{"compound": "AlB3Sb3As", "space_group": "R3m", "method": "HSE06 hybrid DFT", "remark": "doubtful: it includes the strain energy of another functional's geometry", "mixing energy relative to AlB3Sb4 and AlB3As4 in the P-43m structure [meV/atom]": 38.95}